Formula & Symmetry & System & Functional & Calculated Eg [eV] \\
\hline
KRhS2 & R-3m & - & HSE06 & 0.77 \\
IrNbTaTi & F-43m & - & mBEEF & 0.00 \\
AuCdAlTe3 & Cm & - & r2SCAN & 0.35 \\
C3Ca2CdN6 & C2/m & - & DSH & 5.36 \\
SbScF6 & R-3 & - & EV93 & 4.37 \\
AgIn5 & P-62m & - & WC & 0.00 \\
Ni2S & Cmcm & on the lattice of Ni2Se & HSEsol & 0.00 \\
Mg2O6ScTa & R3 & -0.75% biaxial strain in the (0001) plane & HSEsol & 5.98 \\
AlCs2H6Li & P-3m1 & - & r2SCAN & 3.29 \\
HgNaO4Sb & I-4 & - & mBJ & 3.06 \\
Cl5K2STa & I4mm & - & HSE06 & 3.31 \\
Cu2NiPt & Pmm2 & - & HSE06 & 0.00 \\
Ca2Ni2Zn & Immm & +1.6% biaxial strain in the (100) plane, other dimensions held & HSEsol & 0.00 \\
Br6CdRhTl & P312 & - & r2SCANh & 2.55 \\
BaO3Pb2 & C2/c & - & LAK & 2.23 \\
CFO3RbSr & P-6m2 & -1% biaxial strain in the (10-10) plane & HSE06 & 6.01 \\
Au2HfMg & Fm-3m & - & optB88-vdW & 0.00 \\
S2SeZn3 & Pmn2_1 & - & B1WC & 2.56 \\
ordered Sr0.5Ca0.5Ag2S2 & C2/m & on the lattice of BaCaAg4S4 & r2SCAN & 1.17 \\
Mg3S2Se4Zn3 & Cm & +2% uniaxial strain along [010] & r2SCAN & 2.58 \\
AgAlMo5Ti & Pmm2 & - & PBEsol & 0.00 \\
Au3RbSi & R3m & +0.5% biaxial strain in the (11-20) plane & rSCAN & 0.18 \\
NiAs-type niobium monosulfide & P6_3/mmc & +1% uniaxial strain along [1-100] & HISS & 0.00 \\
Hg2MgO7Zn4 & R3m & - & HSE03 & 0.45 \\